First-principles data

Crystal	System	Functional	Remark	ΔE_elec(singlet − triplet) [eV]
gaseous Zr(MeCp)⁺	triplet, cation of: (methylcyclopentadienyl)zirconium	B2GP-PLYP-D3(BJ)//ωB97X-D3(BJ)	the singlet is spin-contaminated, so the true gap is probably about twice this	0.14
gaseous PtF4	name: platinum tetrafluoride	B2GP-PLYP-D3(BJ)//ωB97X-D3(BJ)	the singlet is spin-contaminated, so the true gap is probably about twice this	0.32
gaseous OsO2	name: osmium dioxide	r²SCAN-D4//ωB97X-D3(BJ)	the singlet is spin-contaminated, so the true gap is probably about twice this	0.24
gaseous MoHCl2⁺	triplet, cation of: dichlorohydridomolybdenum	B2GP-PLYP-D3(BJ)//ωB97X-D3(BJ)	the singlet is spin-contaminated, so the true gap is probably about twice this	0.29